Computed values

Ga5Al3Se7S (P3m1) | r²SCAN | orientationally averaged effective hole mass (harmonic average) 0.809 m0
SrPb2SnTe4 (P4/mmm), [110], [001] shear strain component = +1.5% | r²SCAN | orientationally averaged effective hole mass (harmonic average) 0.174 m0 | strain energy 0.319 meV atom⁻¹ | shear stress component 0.197 GPa
LiCdBN2 (I-4m2) | r²SCAN | orientationally averaged effective hole mass (harmonic average) 0.906 m0 | GH 18.99 GPa | Young's modulus E in the Hill approximation 52.90 GPa | elastic stiffness constant C11 106.3 GPa | elastic stiffness constant C12 57.00 GPa
high-temperature La2WO6, biaxially strained by -2.25% in the (001) plane, cell otherwise fixed | TASK (remark: doubtful) | orientationally averaged effective hole mass (harmonic average) 2.554 m0
SnMg2S3 (P3m1) | HLE17 | orientationally averaged effective hole mass (harmonic average) 1.722 m0
AgGaSe2O8 (C2/m), [001] axis strained uniaxially by +2.4% | HSE (remark: doubtful) | orientationally averaged effective hole mass (harmonic average) 3.462 m0
Cs2CuBrCl6 (I4/mmm) | HLE17 (remark: doubtful) | orientationally averaged effective hole mass (harmonic average) 1.098 m0
Li2NbVTe4 (P-6m2) | HSE (remark: doubtful) | orientationally averaged effective hole mass (harmonic average) 0.516 m0
Ba3SrNb2O9 (P-3m1), [11-20] axis strained uniaxially by +2.4% | GGA-PBEsol (remark: doubtful) | orientationally averaged effective hole mass (harmonic average) 1.802 m0
AlAsSSe3 (P1) | PBEsol+D3(BJ) (remark: doubtful) | orientationally averaged effective hole mass (harmonic average) 1.135 m0
C4H8N2O2Se (P-1) | r²SCAN+D4 (remark: doubtful) | orientationally averaged effective hole mass (harmonic average) 3.796 m0
Mg2BiSbN4 (Pmn21) | GGA-PBEsol (remark: doubtful) | orientationally averaged effective hole mass (harmonic average) 0.889 m0
C10H12N2 (P21/c), at p = 1.5 GPa | r²SCAN+rVV10 | orientationally averaged effective hole mass (harmonic average) 1.523 m0
InGaMgO4 (R3m), biaxial ε∥ = -1.6%, (0001) plane | GGA-PBEsol (remark: doubtful) | orientationally averaged effective hole mass (harmonic average) 2.660 m0
Kr (Fm-3m), at 6 GPa | TASK (remark: doubtful) | orientationally averaged effective hole mass (harmonic average) 1.212 m0
Sr3Ga3Ge2TaO14 (P321) | HSE (remark: doubtful) | orientationally averaged effective hole mass (harmonic average) 3.108 m0
Na2ZnSnSe4 (I-42m) | revTPSS | orientationally averaged effective hole mass (harmonic average) 0.610 m0
Sn2Pb2SSe3 (P3m1), at 4.5 GPa | TASK | orientationally averaged effective hole mass (harmonic average) 0.213 m0
Pb4CdS3Se2 (I4/mmm) | r²SCAN | orientationally averaged effective hole mass (harmonic average) 0.193 m0 | median energy of optical transitions 3.316 eV
lithium tetraselenophosphate (Pmn21) | AM05 (remark: doubtful) | orientationally averaged effective hole mass (harmonic average) 1.149 m0
Na3Ba3Sb2Bi (P-62m) | DFT-LDA | orientationally averaged effective hole mass (harmonic average) 0.194 m0
C4H21NO6 (P21/m) | r²SCAN+D3(BJ) (remark: doubtful) | orientationally averaged effective hole mass (harmonic average) 4.812 m0
In2O6BrCl (R3m) | BLYP | orientationally averaged effective hole mass (harmonic average) 2.708 m0 | GH 5.13 GPa | Young's modulus E in the Hill approximation 13.41 GPa | elastic stiffness constant C11 29.91 GPa | elastic stiffness constant C12 14.45 GPa
lead chlorobromide (Cmmm) | r²SCAN | orientationally averaged effective hole mass (harmonic average) 1.046 m0